Crystal	Symmetry	System	Method	Result	expt.
Ti2Cr2AlC3 MAX phase	-	-	GGA-PBEsol	formation enthalpy -0.56 eV/atom	-
cubic ZrCuIn	F-43m	-	r²SCAN	net magnetic moment μ 0.00 Bohr magnetons per atom	-
orthorhombic MgAuAl2	Cmcm	-	r²SCAN	formation enthalpy -0.40 eV/atom	-
orthorhombic Hf2Se5	Cmcm	-	r2SCAN+rVV10	net magnetic moment μ 0.00 Bohr magnetons per atom	-
trigonal Tl4In2Se5	P31m	(11-23) surface plane	r2SCAN+rVV10	surface formation energy 0.36 J/m2	-
monoclinic Cu3Ga2Sb3	P21/c	-	r2SCAN+rVV10	crystallographic density Dx 6.81 g/cm³; E_hull (compound itself excluded from the hull) 59 meV atom⁻¹; atomization energy per atom 3.41 eV/atom; density of states at the Fermi level 0.25 per eV per atom	-
tetragonal K2SnI6	I4/m	-	r2SCAN+rVV10	net magnetic moment μ 0.00 Bohr magnetons per atom	-
rhombohedral Al2(CN2)3	R-3c	(10-10) surface plane	r²SCAN	surface formation energy 0.66 J/m2	-
ZrV2S5	P-1	-	r2SCAN+rVV10	formation enthalpy -1.43 eV/atom	-
MgNi6Ga	P4/mmm	-	GGA-PBEsol	formation enthalpy -0.18 eV/atom	-
monoclinic Cu2SnO5	C2/c	-	r2SCAN+rVV10	net magnetic moment μ 0.00 Bohr magnetons per atom	-
monoclinic SnMoO5	P21	-	r2SCAN+rVV10	calculated minimum direct energy gap 2.23 eV	-
orthorhombic GeMo2N4	Pnma	-	r²SCAN	net magnetic moment μ 0.00 Bohr magnetons per atom	-
WRe3	P42/mmc	-	r²SCAN	V/N 15.2 A^3/atom	-
trigonal Mg3O2	P-3m1	-	r²SCAN	crystallographic density Dx 2.97 g/cm³; E_hull (compound itself excluded from the hull) 24 meV atom⁻¹; atomization energy per atom 4.52 eV/atom; density of states at the Fermi level 0.07 per eV per atom	-
WGaSi	Fdd2	-	r²SCAN	formation enthalpy -0.08 eV/atom	-
monoclinic Ti3PtP2	Pm	-	r2SCAN+rVV10	crystallographic density Dx 7.08 g/cm³; E_hull (compound itself excluded from the hull) 76 meV atom⁻¹; atomization energy per atom 5.82 eV/atom; density of states at the Fermi level 0.43 per eV per atom	-
trigonal Ba6Si	P-3m1	-	r²SCAN	net magnetic moment μ 0.00 Bohr magnetons per atom	-
wurtzite LiBr	-	(11-20) surface plane	r²SCAN	surface formation energy 0.21 J/m2	-
rhombohedral Al4Si3	R3	-	r²SCAN	V/N 14.9 A^3/atom	-
triclinic Ba8Ca4Ru4Sb13	P-1	-	r²SCAN	formation enthalpy -0.92 eV/atom	-
SrMnZr2O6	R3	-	r2SCAN+U	incompressibility 159 GPa	-
B2 PdBe	Pm-3m	-	GGA-PBEsol	incompressibility 195 GPa	-
chalcopyrite CdGeAs2	-	-	r2SCAN+rVV10	crystallographic density Dx 5.58 g/cm³; E_hull (compound itself excluded from the hull) -15 meV atom⁻¹; atomization energy per atom 3.01 eV/atom	density = 5.61 g/cm³ (298 K, pycnometry)